DFT (r2SCAN) gives Ba2GeIn3Zn4 (P-4m2, tetragonal) a plasma frequency of 4.40 eV, a rms Fermi velocity of 6.58 ×10⁵ m/s, a resistivity times mean free path of 17.5 ×10⁻¹⁶ Ω m², a lowest plasma frequency of 2.99 eV, a highest plasma frequency of 4.96 eV and a resistivity times mean free path along best axis of 13.9 ×10⁻¹⁶ Ω m². DFT (r2SCAN) gives L12 In3Th a colour CIELAB (L*) of 87, a colour CIELAB (a*) of -4, a colour CIELAB (b*) of 2 and a colour CIELAB (C*) of 5. DFT (r2SCAN) gives DyIn2Ni (Cmcm, orthorhombic) a plasma frequency of 3.63 eV, a rms Fermi velocity of 5.03 ×10⁵ m/s, a resistivity times mean free path of 20.1 ×10⁻¹⁶ Ω m², a lowest plasma frequency of 2.89 eV, a highest plasma frequency of 4.36 eV and a resistivity times mean free path along best axis of 14.1 ×10⁻¹⁶ Ω m². DFT (r2SCAN) predicts that Nb6Mo5Al (Immm) has a states at the Fermi level per eV per atom of its element (Nb 4d) of 0.48, a states at the Fermi level per eV per atom of its element (Mo 4d) of 0.48 and a states at the Fermi level per eV per atom of its element (Al 3p) of 0.25. DFT (r2SCAN) gives NiSeSi (Pca21, orthorhombic) a mean Bader charge (Ni) of -0.21 e, a mean Bader charge (Si) of 0.88 e and a mean Bader charge (Se) of -0.67 e. r2SCAN+U+rVV10 shifted to the HSE06 gap gives Cl8Mn3Sn (R-3m, rhombohedral) a refractive index at 589 nm (across c) of 2.00 and a refractive index at 589 nm (along c) of 1.91. DFT (r2SCAN) predicts that Ca2MgPt3Al4 (P-4m2) has an elastic constant (C11) of 99.5 GPa, an elastic constant (C12) of 87.8 GPa, an elastic constant (C13) of 85.7 GPa, an elastic constant (C33) of 144 GPa, an elastic constant (C44) of 39.2 GPa and an elastic constant (C66) of 39.5 GPa. hybrid DFT (HSE06) gives Ho3PuS8Tl4 (R-3m, rhombohedral) (remark: 4f levels left out) a theoretical band gap of 2.0 eV. r2SCAN+rVV10 gives AsNiTe4 (P2/m, monoclinic) a states at the Fermi level of 0.58 per eV per atom. r2SCAN with spin–orbit coupling predicts that BeCl4Tl2 (P21/m, monoclinic) has a valence spin splitting of 0.00 meV, a valence spin splitting coefficient α of 0.00 eV Å, a conduction spin splitting of 0.00 meV and a conduction spin splitting coefficient α of 0.00 eV Å. DFT (r2SCAN) gives Ag2AlSn (P4/mmm) a states at the Fermi level per eV per atom of its element (Ag 4d) of 0.057, a states at the Fermi level per eV per atom of its element (Al 3p) of 0.35, a states at the Fermi level per eV per atom of its element (Sn 5s) of 0.088 and a states at the Fermi level per eV per atom of its element (Sn 5p) of 0.37. DFT (r2SCAN) predicts that IrMnPtRh (Pmmm, orthorhombic) has a volume of 14 Å³/atom.